{"formula": "TaNbCN", "sg": "Imm2, no. 44", "xc": "PBEsol", "density of states within about 0.2 eV of the Fermi energy [states/eV per atom]": 0.524}